Br5 I1 Mg1 Th1 (Cm) | rVV10 | compression modulus: 13 GPa
Hf1 Mo1 Si1 (P6̄2m) | HSE06 | mean atomic volume: 16.4 A^3/atom
Hf1 Hg2 Zr3 (P4mm), on the lattice of HfZr3Pt2 | PBEsol | minimum optical phonon frequency ω_min at the Γ point (imaginary modes negative): 75.86 cm⁻¹
KPtF₆ (potassium hexafluoroplatinate(V)) (R3̄) | HSE06 (remark: doubtful: it includes the strain energy of another functional's geometry) | formation energy from the elements: -1.70 eV atom⁻¹
Br1 Cl1 N1 (P1̄), +1.6% biaxial strain in the (100) plane | r2SCAN+D3(BJ) | computed Eg (direct): 2.101 eV
PbTiO₃ (lead titanium oxide) (R3m) | HSE12s | computed Eg (direct): 3.635 eV
Al4 Mg1 Y1 (P3̄m1) | PBEsol | DOS near EF (about ±0.4 eV): 0.459 states/eV per atom
F6 Rh1 Zn1 (R3̄) | r²SCAN (remark: without LO-TO splitting) | highest-frequency Γ mode without LO–TO splitting: 613 cm⁻¹
Al7P2As3Sb2 (R3m) | r2SCAN+D3(BJ) (remark: doubtful: it includes the strain energy of another functional's geometry) | formation energy from the elements: -0.47 eV atom⁻¹
Bi1 In2 Pt4 Sb1 Ti4 (I4̄), +4.5% uniaxial strain along [110] | PBEsol (remark: without LO-TO splitting) | highest-frequency Γ mode without LO–TO splitting: 253 cm⁻¹
Ag2 Hg1 S4 Si1 (Pmn2₁) | r²SCAN | mh* (harmonic average over directions): 0.870 mₑ
B1 Ga2 La1 Ru2 (P4/mmm) | SevenNet-l3i5 (machine-learned potential) | elastic stiffness coefficient c44: 37.14 GPa | Poisson's ratio from the Hill-averaged bulk and shear moduli: 0.319 | polycrystalline longitudinal sound velocity: 4.830 km s⁻¹ | polycrystalline transverse sound velocity: 2.489 km s⁻¹ | θD from the mean sound velocity: 324.6 K